First-principles data

Formula; Space group; Case; Functional; Median mean free path Λ of thermal energy carriers [nm]; Median group velocity of heat-carrying phonons [km s⁻¹]; Median relaxation time of heat-carrying phonons [ps]
CrTeSe4; C2/m, #12; at a temperature of 300 K; r²SCAN+rVV10; 50; 2.3; 19
Gd2OSe2; Pnma; at 300 K; r²SCAN; 24; 1.9; 12
Y2MnF8; C2/m; at 300 K; r²SCAN+U; 7.3; 3.1; 2.2
Hf2Se3S; Pmn21, #31; at a temperature of 300 K; r²SCAN+rVV10; 60; 2.5; 26
zincblende BeSe; F-43m, #216; at a temperature of 300 K; r²SCAN; 120; 3.1; 37
MgCdO2; R-3m, #166; at a temperature of 600 K; r²SCAN; 7.0; 3.1; 2.4
CrB-type WB; -; at a temperature of 600 K; r²SCAN; 32; 2.9; 12
BaCuP; P-6m2; at 300 K; r²SCAN; 40; 2.4; 14
HoOCl; P4/nmm, #129; at a temperature of 300 K; r²SCAN; 8.8; 2.6; 4.0
Sr2GdNbO6; P21/c, #14; at a temperature of 300 K; r²SCAN; 18; 2.7; 6.0
SrAl4O7; C2/c, #15; at a temperature of 600 K; r²SCAN; 19; 3.4; 4.9
AgInGa4Te8; C2, #5; at a temperature of 300 K; r²SCAN+rVV10; 88; 1.6; 44
LiLaS2; P21/c, #14; at a temperature of 300 K; r²SCAN; 24; 2.7; 9.1
ThAg2P2; P-3m1, #164; at a temperature of 300 K; r²SCAN; 22; 1.9; 11
Mg3In2Se6; R3, #146; at a temperature of 600 K; r²SCAN+rVV10; 38; 1.7; 22
MnIn2TiO6; R3; at 300 K; r²SCAN+U; 62; 3.1; 17